With r2SCAN+D3(BJ), we obtain for Sb_As (site 1 of 2) in Y₈SiAs₄S₃ (space group R-3m) (1 of 8 replaced) a D(E) averaged from about 0.4 eV below to about 0.4 eV above E_F of 0.226 states/eV per atom.
Calculations on In_Ge in TaGe₂ (space group P3₂12) (1 of 18 replaced) with DFT (r2SCAN) yield a D(E) averaged from about 0.4 eV below to about 0.4 eV above E_F of 0.299 states/eV per atom.
With r2SCAN+SOC, we obtain for Ru_Ga (q = 0) (11-fold site) in HfRuGa₅ (space group P4/mmm) (calculated in a cell of 28 atoms) a D(E) averaged from about 0.4 eV below to about 0.4 eV above E_F of 0.384 states/eV per atom.
Calculations on TaNbMo₄P₆ (space group P-6m2) with DFT-PBEsol yield a D(E) averaged from about 0.4 eV below to about 0.4 eV above E_F of 0.432 states/eV per atom.